Computed values

According to HSE06, NaSnN (P63mc) has a calculated direct band gap of 2.24 eV.

According to r2SCAN, the (010) surface of Sm3Pd7Ga4 (Immm) has a r2SCAN E_ads(CH4, molecular) of -0.21 eV.

According to r2SCAN+rVV10, chalcopyrite AgAlS2 (no spin) has a formation energy from the elements of -0.9 eV per atom.

At the HSE06 with spin-orbit coupling level, K2PtAs2 (Cmcm) shows a calculated Eg of 1.0 eV.

According to r2SCAN+rVV10, Hf3Se4 (P63/m) has a net magnetic moment μ of 0.0 μB/atom.

According to r2SCAN, BeNPr (Cmcm) has a volume per atom of 16 Å³ per atom.

At the r2SCAN level, a neutral oxygen vacancy in brownmillerite In2O5Sr2 (Ima2) (O-rich) shows a defect formation energy of 3.4 eV.

At the r2SCAN level, Li2Ni3Sb2 (R3m) shows a mean E_vac for a set of vacancies of 0.56 eV.